one Pd adatom on H-terminated Ru(0001) with H in every fcc hollow was studied in RPBE (remark: the same calculation in r2SCAN+rVV10 missed its lab check on metal adatoms), where its adsorption energy relative to the free atom (negative = bound) equals -2.359 eV.